First-principles data

compound & system & functional & remark & result \\
\hline
Al(CH3)3* → Al(CH3)2* + CH3* on Mo(321) with 7.2 CH3/nm² preadsorbed & 1.11 nm² cell & harmonic transition-state theory on r2SCAN+rVV10//rev-vdW-DF2 & the same calculation in rev-vdW-DF2 missed its lab check on clean surfaces' barriers; the saddle has no imaginary mode on a rigid slab; the layer rearranges into a higher form than its reference, and a lower one may exist; the search may have missed a lower arrangement of the layer; may be too fast, as any rise to the separated fragments isn't counted & log10 of the reactive sticking probability at 300 °C, assuming no blocking by the layer -8.0 \\
reaction chd* → cyclo[CH2CHCHCHCHCH]* + H* on Ru(0001) precovered with 1.3 PhEt per nm² & 1.59 nm² cell, PhEt: ethylbenzene, chd: 1,3-cyclohexadiene & harmonic transition-state theory on r2SCAN+rVV10//rev-vdW-DF2 & the same calculation in rev-vdW-DF2 missed its lab check on clean surfaces' barriers; any barrier to entering the layer is left out; may be too fast, as any rise to the separated fragments isn't counted & log10 of the reactive sticking probability at 300 °C, assuming no blocking by the layer 0.0 \\
reaction Rh(hfac)(CO)2* → Rh(CO)2* + hfac* on Rh(111) precovered with 10.2 Si per nm² & 1.57 nm² cell, hfac: hexafluoroacetylacetonate & harmonic transition-state theory on r2SCAN+rVV10//rev-vdW-DF2 & the same calculation in rev-vdW-DF2 missed its lab check on clean surfaces' barriers; the slab's lower magnetic state isn't used; may be too fast, as any rise to the separated fragments isn't counted & log10 of the fraction of gas-phase collisions with the surface that lead to reaction at 300 °C 0.0 \\